Within HSE06 on r²SCAN geometries, an In atom (bonded to 5 O; 3.89 Å from the defect) at interstitial H (charge -1; as a hydroxyl; nearest metals Ga at 2.3 Å, In at 2.4 Å, Ga at 2.6 Å, In at 2.6 Å and In at 3.4 Å) in a-InGaO (In:Ga = 3:1) (remark: such values missed their lab check, which had only other elements; a learned potential made the glass; it may ionize in a larger cell; metals trap two of the electrons, and in HSE06 such forms are almost never as stable as charge +1) is found to have a ¹¹⁵In C_Q of -118 MHz.

Pca2₁ ZrO₂ with La on 6.25% and Nb on 6.25% of the cation sites (film orientation (001), -2% biaxial strain, Zr₂₈La₂Nb₂O₆₄ simulation cell, one quasi-random structure) was studied in r²SCAN+rVV10, where its average anion off-centring along the polar direction, relative to the fluorite sites equals 0.294 angstrom.

An O atom occupying an As lattice site in Ga₇AlAs₈ [F4̄3m] (ordered-alloy host, Wyckoff position 16e, coordinated by 1 Al and 3 Ga (mean bond length 2.45 Å)) was studied in HSE06, where its O–Al nearest-neighbour bond length for charge +1 equals 1.84 angstrom, its off-centre displacement of the O atom at charge +1 equals 0.52 angstrom, its O–Al nearest-neighbour bond length for charge -1 equals 1.78 angstrom and its off-centre displacement of the O atom at charge -1 equals 0.85 angstrom.

Within optB86b-vdW on r²SCAN geometries, a Sn atom occupying a Mo lattice site in MoN [Pnma] (Δμi ≤ 0 and vacancy E_f ≥ 0 as the only bounds on the rich limits, no limits from other compounds) (remark: not checked against measurements; the perfect host can distort, which makes this less sure) is found to have a solution energy of Sn under Mo-rich conditions, relative to bulk Sn of 4.23 eV and a solution energy of Sn under N-rich conditions, relative to bulk Sn of 3.16 eV.

Within HSE06, a H interstitial defect next to a Ga atom occupying an Al lattice site in AlN (charge 0, spin 1/2, about Cs symmetry, nucleus: N with 3 Al at 1.88 to 1.92 Å, 1 Ga at 1.95 Å and 1 H at 2.12 Å, 2.12 Å from the atom with the most spin, mean of 2 alike) (remark: this charge is never the stable one) is found to have an a_iso(¹⁴N) of 11.6 MHz, a ¹⁴N anisotropic hyperfine constant b (A∥ = a + 2b) of 3.43 MHz, a ¹⁴N nuclear quadrupole coupling constant of 0.91 MHz, an EFG asymmetry parameter η of 0.33, a site spin magnetisation (Voronoi-cell integration) of 0.060 electrons and a local s-channel spin population (PAW-sphere projection) of 0.005 electrons.

a shorted capacitor of tetragonal (P4mm) PbTiO3 (001) between Rh(001) electrodes (16 cation planes thick, ending in TiO2 below and PbO above, fcc Rh strained to fit the film, abrupt single-domain model, polarized away from the top interface, planes counted from the interface that the polarization points away from) was studied in r²SCAN+rVV10 (remark: not checked against measurements), where its mean cation Bader charge q_Bader in cation plane 13 equals 1.43 e, its mean cation Bader charge q_Bader in cation plane 14 equals 2.30 e, its mean cation Bader charge q_Bader in cation plane 15 equals 1.43 e and its mean cation Bader charge q_Bader in cation plane 16 equals 2.03 e.

Within optB88-vdW//rev-vdW-DF2, the reaction Cu(P(CH3)3)(acac)* → Cu(CH3C(O)CHC(CH2)O)(P(CH3)3)* + H* on Al-terminated θ-CuAl2(001) precovered with 5.5 CH3 per nm² (1.83 nm² cell, acac: acetylacetonate) (remark: the same calculation in rev-vdW-DF2 missed its lab check on clean surfaces' barriers; the surface itself rearranges; the layer rearranges into a higher form than its reference, and a lower one may exist; it may split as it lands) is found to have an activation energy from the adsorbed reactant of 1.58 eV.

Within r²SCAN+rVV10, the etch step F2(g) → F (on a further Ge) + F (on a further Si), with the surface's Ge-Si parted (the first reaction of F2 near the Si-Ge back bond of (*Ge)SiF3; once the site has reacted with 2 F2) on Si₀.₅Ge₀.₅(100)-(2×1) with one F per dimer atom (near the site: one Ge atom starts bonded to Si at 2.36, Ge at 2.43, Ge at 2.44, Ge at 2.45 Å, 1.22 nm² cell) (remark: not checked against measurements; one random arrangement of the alloy) is found to have a ΔE_ads before reaction (negative if bound) of -0.16 eV and an E(product) − E(separated reactants) of -7.67 eV.